DFT results

At the optPBE-vdW level, NiAu<sub>3</sub>Mo (C2/c) shows a near-Fermi-level density of states (DOS, window half-width ≈ 0.2 eV) of 0.871 states/eV per atom.

At the HSE12 level, ZnMn<sub>2</sub>W (P4/mmm) shows a near-Fermi-level density of states (DOS, window half-width ≈ 0.2 eV) of 0.282 states/eV per atom, a spin polarization around the Fermi energy of 21.14 % and a maximum site-projected spin moment of 4.058 μ_B.

At the DFT-HSE06 level, Ni<sub>2</sub>Co<sub>7</sub> (P-31m) shows a near-Fermi-level density of states (DOS, window half-width ≈ 0.2 eV) of 0.253 states/eV per atom, a spin polarization around the Fermi energy of -19.14 % and a maximum site-projected spin moment of 2.092 μ_B.

At the optB88-vdW level, Pt<sub>6</sub>Sc<sub>2</sub>B (Fm-3m) shows a near-Fermi-level density of states (DOS, window half-width ≈ 0.2 eV) of 0.716 states/eV per atom.

According to DFT-PBEsol, europium dicarbide (EuC<sub>2</sub>) (C2/c) has a near-Fermi-level density of states (DOS, window half-width ≈ 0.2 eV) of 2.096 states/eV per atom, a spin polarization around the Fermi energy of 92.96 %, a G<sub>VRH</sub> of 34.55 GPa, a Young's modulus (Voigt–Reuss–Hill average) of 87.00 GPa, a maximum site-projected spin moment of 6.501 μ_B and a Poisson's ratio (Hill) of 0.259.

At the DFT (LDA) level, Mn<sub>2</sub>WB<sub>4</sub> (Immm) (+4.5% (010) biaxial strain) shows a near-Fermi-level density of states (DOS, window half-width ≈ 0.2 eV) of 0.435 states/eV per atom, a spin polarization around the Fermi energy of -16.80 % and a maximum site-projected spin moment of 1.690 μ_B.

According to DFT-r2SCAN, GaAgZr (P-62m) has a near-Fermi-level density of states (DOS, window half-width ≈ 0.2 eV) of 0.311 states/eV per atom, a G<sub>VRH</sub> of 49.97 GPa, a Young's modulus (Voigt–Reuss–Hill average) of 131.8 GPa, a stiffness matrix element C11 of 178.8 GPa, a stiffness matrix element C12 of 88.21 GPa and a stiffness matrix element C13 of 97.46 GPa.

According to DFT-r2SCAN, Al<sub>6</sub>Cu (I4/mmm) (-2.25% equibiaxial strain in (001), other strain components zero) has a near-Fermi-level density of states (DOS, window half-width ≈ 0.2 eV) of 0.336 states/eV per atom, a strain energy of 11.55 meV/atom and an average in-plane normal stress (+ tensile, − compressive) of -5.710 GPa.